Computed values

With PET-MAD-S 1.6 (machine-learned potential), we obtain for La₄AsPTe₂ in Pmm2, No. 25 (under biaxial strain of -2% in the (001) plane) an energy relative to the unstrained cell of 8.453 meV/atom and a mean in-plane stress, positive in tension of -2.235 GPa.
With DFT-PBEsol, we obtain for RuZn₇ in Fm3̄m, No. 225 (-2% strain applied along the [001] axis) (remark: doubtful) an energy relative to the unstrained cell of 2.105 meV/atom.
Calculations on Co₇Ni₅ in Pmm2, No. 25 (+3% strain applied along the [001] axis) with DFT-HSE06 (remark: doubtful) yield an energy relative to the unstrained cell of -40.57 meV/atom and a uniaxial stress, positive in tension of 2.630 GPa.
With SevenNet-0 (machine-learned potential), we obtain for Pd2CoNiSb8 in P-1 (-0.75% biaxial strain in the (001) plane) an energy relative to the unstrained cell of 0.623 meV/atom and a mean in-plane stress, positive in tension of -0.569 GPa.
Calculations on Ag₅Cu₃ in Amm2, No. 38 (-0.8% strain applied along the [010] axis) with EAM (force field) yield an energy relative to the unstrained cell of 0.172 meV/atom and a uniaxial stress, positive in tension of -0.460 GPa.
With rev-vdW-DF2, we obtain for W₂Mo₂S₅Te₃ in P3m1, No. 156 (-1.6% strain applied along the [112̄0] axis) an energy relative to the unstrained cell of 3.210 meV/atom and a uniaxial stress, positive in tension of -3.115 GPa.
Calculations on CsHI₂ in I4/mcm, No. 140 (-0.5% strain applied along the [100] axis) with SevenNet-0 (machine-learned potential) yield an energy relative to the unstrained cell of 0.067 meV/atom and a uniaxial stress, positive in tension of -0.090 GPa.
Calculations on Ca₂CdPBi in Cmc2₁, No. 36 (-2.25% strain applied along the [100] axis) with SevenNet-l3i5 (machine-learned potential) (remark: doubtful: it relaxed to a cell whose proportions differ from the given one's by over 8%) yield an energy relative to the unstrained cell of 1.894 meV/atom and a uniaxial stress, positive in tension of -0.982 GPa.